Computed values

amorphous SiO$_{2}$ with an OH coverage of 4.1 nm⁻², etch step (*O)2Si(OH)2 + HF(g) + NH3(g) → (*O)SiF(OH)2 + *OH + NH3(g) (HF breaking the Si-O back bond, with NH3 as the proton's relay), 1.45 nm² cell, Si site starting with 1.60, 1.63, 1.64 and 1.64 Å bonds to O by r²SCAN+rVV10 (remark: one patch of a glass that a learned potential made; one site of one small amorphous model; the saddle covers only a later part of the step; the surface is metastable, as it has a lower form) -> interatomic Si-F distance in the activated complex (bond made by the reaction) 1.61 Å, interatomic N-H distance in the activated complex (bond made by the reaction) 1.01 Å, interatomic O-H distance in the activated complex (bond made by the reaction) 1.09 Å, r(F-H) at the TS, bond broken 3.13 Å, r(N-H) at the TS, bond broken 1.47 Å, r(Si-O) at the TS, bond broken 2.24 Å
F-terminated Si(100)-(2×1) (one F per dimer atom), etch step (*Si)2(*SiF)SiF + HF(g) → (*Si)(*SiF)SiF2 + *SiH (HF breaking the Si-Si back bond; doped with P; P in place of a subsurface Si, two bonds from the site), simulation box with 1.18 nm² in-plane area by r²SCAN+rVV10 (remark: a state is metallic, and so sensitive to the k-mesh) -> Si-F distance at the transition state (a bond that the reaction forms) 1.89 Å, Si-H distance at the transition state (a bond that the reaction forms) 1.89 Å, scissile F–H bond length in the transition structure 1.09 Å, TS bond distance of the Si–Si bond cleaved in the reaction 2.72 Å, lower limit on the imaginary-mode frequency ν$_{i}$ at the saddle point 622 cm⁻¹
β-Si3N4(0001) with 6.0 OH and 6.0 NH per nm², etch step (*N)2(*NH)SiF + HF(g) + NH3(g) → (*N)2SiF2···*NH2 + NH3(g) (HF adding across the Si-N back bond (to *NH), with NH3 as the proton's relay), 1.50 nm² cell by r²SCAN+rVV10 (remark: the surface is metastable, as it has a lower form) -> interatomic Si-F distance in the activated complex (bond made by the reaction) 1.74 Å, N-H distance at the transition state (a bond that the reaction forms, shorter of two) 1.01 Å, N-H distance at the transition state (a bond that the reaction forms, longer of two) 1.30 Å, r(F-H) at the TS, bond broken 2.78 Å, r(N-H) at the TS, bond broken 1.31 Å, lower bound on the imaginary frequency of the first-order saddle point 869 cm⁻¹